{"compound": "intermetallic LaY₂Ru", "space_group": "Pnma, orthorhombic", "method": "DFT-r2SCAN", "field gradient Vzz (Ru) [×10²¹ V/m²]": 11.8, "field gradient's asymmetry (Ru)": 0.05, "quadrupole coupling size (Ru) [MHz]": 131, "highest NQR line (Ru) [MHz]": 39.4}